Calculated properties

With r2SCAN+rVV10, we obtain for Mg(H2PO2)2·6H2O [P42/nmc] an in-plane electron effective mass m*ab of 0.97 m_0 and a me*[001] of 16 m_0.

With r2SCAN+rVV10, we obtain for monoclinic PbLiNaSe₂ [C2/m, No. 12] an electron mass parallel to the b-axis of 0.20 m_0, an effective mass of electrons at an angle of 4° to the normal of the ab plane of 0.23 m_0 and an electron m* at 4° relative to the a axis of 0.59 m_0.

Calculations on orthorhombic KFr₂H₃ [Immm, No. 71] with r2SCAN+rVV10 yield an effective electron mass in the a direction of 0.39 m_0, an electron mass parallel to the b-axis of 0.47 m_0 and a me*[001] of 0.56 m_0.

With r²SCAN, we obtain for Sm3TaO7 [Cmcm] a me*[001] of 1.1 m_0, an electron mass parallel to the b-axis of 2.7 m_0 and an effective electron mass in the a direction of 4.6 m_0.

Calculations on tetragonal MnAgKI₄ [I4̄, No. 82] with r2SCAN+U+rVV10 yield an in-plane electron effective mass m*ab of 0.57 m_0 and a me*[001] of 0.87 m_0.

With r2SCAN+U, we obtain for monoclinic WAl₂NaO₆ [C2/c, No. 15] a me*[001] of 3.0 m_0.

Calculations on trigonal Cd₅O₆H₂ [P3̄m1, No. 164] with r2SCAN+rVV10 yield an in-plane electron effective mass m*ab of 0.18 m_0 and a me*[001] of 0.36 m_0.

Calculations on infinite-layer SrCuO2 [P4/mmm] with r²SCAN yield an in-plane electron effective mass m*ab of 0.52 m_0 and a me*[001] of 6.4 m_0.

Calculations on ZrHSeI [R3m] with r2SCAN+rVV10 yield an in-plane electron effective mass m*ab of 1.6 m_0 and a me*[001] of 0.47 m_0.

Calculations on monoclinic Er₂TbCs₃Se₆ [C2/m, No. 12] with r2SCAN+rVV10 yield an effective electron mass in the a direction of 0.42 m_0, an electron mass parallel to the b-axis of 0.42 m_0 and an out-of-plane (⊥ ab) electron effective mass m* of 0.55 m_0.

With r2SCAN+rVV10, we obtain for Cs2FeSe2 [Ibam] a me*[001] of 1.0 m_0, an electron mass parallel to the b-axis of 4.6 m_0 and an effective electron mass in the a direction of 6.9 m_0.

Calculations on monoclinic C₈H₇ClN₂ [C2/c, No. 15] with r2SCAN+rVV10 yield an electron mass parallel to the b-axis of 3.1 m_0, an electron m* at 18° relative to the a axis of 7.3 m_0 and an effective mass of electrons at an angle of 18° to the normal of the ab plane of 14 m_0.